When a (0 0 1)-oriented surface of MoAl12 in Im-3, No. 204 (11.3 Å thick) is calculated with rev-vdW-DF2 (remark: doubtful: it includes the strain energy of another functional's geometry), the surface energy is 1.35 J/m2.